crystal; symmetry; case; method; remark; result
Hf5 Rh1 Sb2; I4/mcm; -; PET-MAD-S 1.6 (machine-learned potential); -; "VRH shear modulus G 50.12 GPa; E_VRH 132.1 GPa; elastic stiffness constant C11 219.1 GPa; elastic stiffness constant C12 96.82 GPa; elastic stiffness constant C13 67.20 GPa; elastic stiffness constant C33 196.4 GPa"
B3 Ca4 Li1 N6; Im3̄m; Si on the B site (Si_{B}), 1 in 6; GGA-PBEsol; -; "total spin magnetic moment of the cell 1 μ_B; maximum atom-resolved spin moment 0.144 μ_B"
K1 O2 Tl1(112̄0) slab; R3̄m; 6.9 Å film; mBEEF; doubtful: it includes the strain energy of another functional's geometry; surface energy γ 0.45 J/m^2
Al1 O4 W1; C2/m; Na on the Al site (Na_{Al}), 1 in 6; MS1; doubtful: it includes the strain energy of another functional's geometry; substitution energy E_sub 3.50 eV
Mo1 S3 Se1 W1; Cm; neutral Mo vacancy (V_{Mo}), 36-atom cell, from the pure elements; rVV10; -; E_f 5.70 eV
Ga3 Sr3 Zn8; C2/m; neutral interstitial B atom (Bᵢ), 28-atom cell, from the pure elements; vdW-DF3-opt1; doubtful: it includes the strain energy of another functional's geometry; E_f 0.30 eV
Ca3 La3 Sn4; Amm2; Y on the La site (Y_{La}) (site 1 of 2), 1 in 9; BEEF-vdW; doubtful: it includes the strain energy of another functional's geometry; substitution energy E_sub 0.34 eV
CdSnZn2O4; Pm; Ag substituting for Cd, 1 in 4; HSE06+D3(BJ); -; "computed largest gap near EF 0.832 eV; computed E_LUMO − E_HOMO 0.000 eV"
LaZrGe; P4/nmm; neutral La interstitial, 24-atom cell, from the pure elements; vdW-DF; doubtful: it includes the strain energy of another functional's geometry; E_f 2.87 eV
S2 Se1 Te2 Zn5(100) slab; I4̄m2; 8.1 Å film; r2SCAN+rVV10; -; surface energy γ 0.48 J/m^2
As1 Cu3 Se4; I4̄2m; I on the Se site (I_{Se}), 1 in 16; GGA-PBEsol; -; N(E) within ~0.4 eV of EF 0.436 states/eV per atom
As1 Na2 Tl1; P2₁/m; neutral Na-on-Tl antisite (Na_{Tl}), 32-atom cell, from the pure elements; HSE; doubtful: it includes the strain energy of another functional's geometry; E_f -0.19 eV